DFT results

Formula & Symmetry & Case & Functional & Remark & Result \\
\hline
smithsonite (zinc(II) carbonate) & - & +3% biaxial strain in (10-10), no Poisson relaxation & DFT (PBE) & - & hole effective mass mh* harmonically averaged over directions 1.730 m_e; E_strain 11.72 meV atom⁻¹; mean in-plane stress σ∥ (positive = tensile) 6.182 GPa \\
trigonal KAlMo2O8 (potassium aluminium molybdate) & P-3m1 & under biaxial strain of -1.2% in the (0001) plane & DFT-LDA & doubtful & hole effective mass mh* harmonically averaged over directions 2.489 m_e \\
Ga8Se5S3 & P3m1 & - & PBE+D3(BJ) & - & hole effective mass mh* harmonically averaged over directions 0.294 m_e \\
GaAlO3 & R-3 & -1.2% uniaxial strain along [0001] & DFT-LDA & - & hole effective mass mh* harmonically averaged over directions 1.619 m_e \\
monoclinic GaIn2P3 & Cm & under biaxial strain of -1.5% in the (001) plane & DFT-LDA & - & hole effective mass mh* harmonically averaged over directions 0.163 m_e; E_strain 5.413 meV atom⁻¹; mean in-plane stress σ∥ (positive = tensile) -2.509 GPa \\
tetragonal ZrSe2 (zirconium(IV) selenide) & P4_2/nmc & - & DFT (PBE) & - & hole effective mass mh* harmonically averaged over directions 0.273 m_e \\
palmierite-type strontium orthovanadate & - & under uniaxial strain of +2.4% in the [0001] direction & vdW-DF & - & hole effective mass mh* harmonically averaged over directions 2.207 m_e; E_strain 3.491 meV atom⁻¹; σ (uniaxial, tension positive) 3.091 GPa \\
monoclinic ordered YTa0.5Nb0.5O4 & P2 & P = 12 GPa & DFT-LDA & - & hole effective mass mh* harmonically averaged over directions 1.843 m_e \\
In3AlO6 & R3 & - & RPBE & doubtful & hole effective mass mh* harmonically averaged over directions 1.732 m_e \\
trigonal Zn2CdMg3Se6 & P3m1 & at the lattice parameters of Mg3CdZn2S6 & DFT (PBEsol) & - & hole effective mass mh* harmonically averaged over directions 0.449 m_e \\
trigonal BePbS2 & P3m1 & - & rev-vdW-DF2 & - & hole effective mass mh* harmonically averaged over directions 0.537 m_e \\
monoclinic ordered GeS0.5Se0.25Te0.25 & Pm & - & DFT-LDA & - & hole effective mass mh* harmonically averaged over directions 0.384 m_e \\
Ge5SiN8 & I-4 & - & PBE+D3(BJ) & doubtful & hole effective mass mh* harmonically averaged over directions 1.458 m_e \\
cubic SrSnO3 & Pm-3m & +1% uniaxial strain along [111] & DFT-LDA & - & hole effective mass mh* harmonically averaged over directions 1.085 m_e \\
monoclinic ordered Sc0.5Ga0.125Al0.375N & Pm & under uniaxial strain of -1% in the [100] direction & DFT (PBEsol) & - & hole effective mass mh* harmonically averaged over directions 0.312 m_e; E_strain 1.351 meV atom⁻¹; σ (uniaxial, tension positive) -4.196 GPa \\
trigonal ordered ZrS1.5Se0.5 & P-3m1 & - & DFT-LDA & doubtful: the gap is so narrow that the bands may be inverted & hole effective mass mh* harmonically averaged over directions 0.269 m_e \\